Simulation summary

amorphous silicon boron magnesium oxide (Si0.61B0.26Mg0.13O1.74)
functional: r²SCAN with HSE06's shift
remark: a learned potential made the glass
theoretical Tauc optical gap: 7.07 eV
refractive index n at λ = 633 nm: 1.481

amorphous Ga3S7
functional: r²SCAN+rVV10
remark: a learned potential made the glass
density: 2.927 g/cm3
E-modulus: 28.7 GPa
average bond length d_avg: 2.266 angstrom
energy of formation: -0.450 eV atom⁻¹

amorphous Te-Si-Se (34 at.% Si and 13 at.% Se, balance Te)
functional: r2SCAN
remark: a learned potential made the glass
zero-frequency dielectric constant: 9.43

amorphous Te-Se-Si-In (23 at.% Se, 22 at.% Si and 13 at.% In, balance Te)
functional: r²SCAN+rVV10
remark: a learned potential made the glass
density: 4.504 g/cm3
E-modulus: 17.2 GPa
mean coordination number (MCN): 2.84
average bond length d_avg: 2.575 angstrom
energy of formation: -0.228 eV atom⁻¹